First-principles data

Calculations on yttrium tin molybdenum oxide (Y2SnMoO8) [I-4] with DFT-PBEsol (remark: without LO-TO splitting) yield a highest phonon wavenumber at q = 0 (without LO–TO splitting) of 838 cm-1.